{"compound": "cubic gallium phosphide (GaP)", "space_group": "F4̄3m", "system": "As substituting for Ga at the Ga-core Lomer edge dislocation, Burgers vector 1/2⟨110⟩, line along ⟨110⟩, glide plane (001), core structure: 5/7 ring, one defect per 15.4 Å of line", "method": "HSE06 on r2SCAN geometries", "remark": "the same calculation in r2SCAN missed its lab check in Si; the crystal between the cell's cores is strongly sheared", "defect–dislocation interaction energy at defect charge q = 0, with attraction counted as positive [eV]": 1.76}
{"compound": "AlAs", "space_group": "F-43m", "system": "Si on Al's site at the As core of the 30° Shockley partial, Burgers vector 1/6⟨112⟩, line along ⟨110⟩, glide plane (111), core structure: glide set, with its core atoms paired along the line, one defect per 16.1 Å of line", "method": "r2SCAN", "remark": "this method missed its lab check in Si; includes the potential of a charged line, which depends on the cell", "dislocation binding energy for a Fermi level 0.69 eV above the valence band maximum, positive if attractive [eV]": 0.07, "dislocation binding energy for a Fermi level 1.05 eV above the valence band maximum, positive if attractive [eV]": 0.65}
{"compound": "hexagonal silicon carbide (SiC)", "space_group": "P6₃mc", "system": "O interstitial at a threading edge dislocation, 4H form, slip vector 1/3⟨11-20⟩ on (11̄00), line sense along [0001], best core structure found by energy, defect repeat distance along the line 10.1 Å", "method": "r2SCAN", "remark": "this method missed its lab check in Si; the clean core has a lower form, which was corrected for; may not be converged with the cell's size; a better reconstructed core would probably bind less", "dislocation binding energy for a Fermi level 0.69 eV above the valence band maximum, positive if attractive [eV]": 7.26, "dislocation binding energy for a Fermi level 1.38 eV above the valence band maximum, positive if attractive [eV]": 6.59}
{"compound": "cubic indium phosphide (InP)", "space_group": "F4̄3m", "system": "C_P substitutional defect at a 30° Shockley partial with P core, Burgers vector 1/6⟨112⟩, line along ⟨110⟩, glide plane (111), core structure: glide set, with its core atoms paired along the line, one defect per 16.7 Å of line", "method": "r2SCAN", "remark": "this method missed its lab check in Si; includes the potential of a charged line, which depends on the cell", "dislocation binding energy for a Fermi level 0.49 eV above the valence band maximum, positive if attractive [eV]": 0.37, "dislocation binding energy for a Fermi level 0.99 eV above the valence band maximum, positive if attractive [eV]": 0.37}
{"compound": "cubic silicon (Si)", "space_group": "Fd3̄m", "system": "substitutional Re on the Si site at a perfect screw dislocation, Burgers vector 1/2⟨110⟩, line along ⟨110⟩, core structure: glide set, reconstructed with a double period, one defect per 15.4 Å of line", "method": "HSE06 on r2SCAN geometries", "remark": "the same calculation in r2SCAN missed its lab check", "dislocation binding energy for a Fermi level 0.22 eV above the valence band maximum, positive if attractive [eV]": 1.08, "dislocation binding energy for a Fermi level 0.95 eV above the valence band maximum, positive if attractive [eV]": 1.11}
{"compound": "hexagonal gallium nitride (GaN)", "space_group": "P6₃mc", "system": "N interstitial at the perfect 1/3⟨11-20⟩(0001) screw dislocation, Burgers vector 1/3⟨11-20⟩, line along ⟨11-20⟩, core structure: shuffle set, in the middle of a six-membered ring, one defect per 12.7 Å of line", "method": "r2SCAN", "remark": "this method missed its lab check in Si", "dislocation binding energy with the Fermi level at the middle of the band gap, positive if attractive, defect charge +1 in the bulk and 0 at the dislocation core [eV]": 2.63, "defect–dislocation interaction energy at defect charge q = +1, with attraction counted as positive [eV]": 2.10, "defect–dislocation interaction energy at defect charge q = 0, with attraction counted as positive [eV]": 2.93, "defect–dislocation interaction energy at defect charge q = -1, with attraction counted as positive [eV]": 3.71}
{"compound": "AlN", "space_group": "P63mc", "system": "interstitial Na at the threading mixed (a+c) dislocation, Burgers vector 1/3⟨11-23⟩, line along [0001], glide plane (1-100), lowest core structure found, one defect per 10.0 Å of line", "method": "r2SCAN", "remark": "this method missed its lab check in Si; the core shifts or is rebuilt, so it depends on the defects' spacing; may not be converged with the cell's size", "dislocation binding energy for a Fermi level 0.9 eV above the valence band maximum, positive if attractive [eV]": 3.72, "dislocation binding energy for a Fermi level 3.58 eV above the valence band maximum, positive if attractive [eV]": 6.67}
{"compound": "cubic platinum (Pt)", "space_group": "Fm3̄m", "system": "Pt-site Fe impurity at the 60° dislocation (b = 1/2⟨110⟩), b = 1/2⟨110⟩, line direction ⟨110⟩, slip plane (111), defect spacing of 8.3 Å along the line", "method": "PBEsol", "remark": "the same calculation in r2SCAN missed its lab check in other metals", "defect–dislocation interaction energy, with attraction counted as positive [eV]": 0.03}
{"compound": "hexagonal cobalt (Co)", "space_group": "P6₃/mmc", "system": "Pt_Co at a basal <a>-type edge dislocation, b = 1/3⟨11-20⟩, line direction ⟨1-100⟩, slip plane (0001), one defect per 8.7 Å of dislocation line", "method": "RPBE", "remark": "the same calculation in r2SCAN missed its lab check in other metals", "defect–dislocation interaction energy, with attraction counted as positive [eV]": 0.25}
{"compound": "cubic tantalum (Ta)", "space_group": "Im3̄m", "system": "Zr solute substituting for Ta at the screw dislocation with Burgers vector 1/2⟨111⟩, b = 1/2⟨111⟩, line direction ⟨111⟩, defect spacing of 8.5 Å along the line", "method": "r2SCAN on PBEsol geometries", "remark": "this method missed its lab check", "defect–dislocation interaction energy, with attraction counted as positive [eV]": 0.23}
{"compound": "GaAs", "space_group": "F-43m", "system": "Ge on Ga's site at the Ga core of the Lomer edge dislocation, Burgers vector 1/2⟨110⟩, line along ⟨110⟩, glide plane (001), core structure: 5/7 ring, one defect per 16.0 Å of line", "method": "HSE06 on r2SCAN geometries", "remark": "the same calculation in r2SCAN missed its lab check in Si; includes the potential of a charged line, which depends on the cell; the crystal between the cell's cores is strongly sheared", "dislocation binding energy for a Fermi level 0.28 eV above the valence band maximum, positive if attractive [eV]": 1.05, "dislocation binding energy for a Fermi level 0.69 eV above the valence band maximum, positive if attractive [eV]": 1.05}